Simulation summary

When TaSi₂C₃ (Imm2) is calculated with r2SCAN+rVV10, the density of states within about 0.2 eV of the Fermi energy is 0.176 states/eV per atom. We ran HSE06@PBE on lithium indium oxide (I4₁/amd) (+2.4% biaxial strain parallel to (001), zero out-of-plane strain) and found that its computed Eg^dir is 3.474 eV. When copper aluminum ditelluride (P3m1) is calculated with SevenNet-0 (machine-learned potential), the compression modulus is 48 GPa. We ran MACE-MPA-0+D3(BJ) (machine-learned potential) on YSc₂In₂N₅ (Immm) (+1.6% biaxial strain parallel to (001), zero out-of-plane strain) and found that its E_strain is 8.936 meV/atom and its direction-averaged in-plane stress σip (positive for tension) is 6.958 GPa. When tetragonal germanium dioxide (+1.5% biaxial strain parallel to (001), zero out-of-plane strain) is calculated with PBE, the E_strain is 4.532 meV/atom and the direction-averaged in-plane stress σip (positive for tension) is 5.298 GPa. We ran PET-OMAD-S (machine-learned potential) on ordered Cd₀.₅Hg₀.₅Se₀.₅Te₀.₅ (P3m1) and found that its mean atomic volume is 31.4 Å^3/atom. When CdMnO3 (I4/mcm) is calculated with RPBE, the magnetization M is 0.00 μ_B/atom. We ran GFN1-xTB (tight binding) on Ge₃C (P3m1) and found that its elastic tensor component C33 is 195.8 GPa and its elastic tensor component C44 is 36.56 GPa.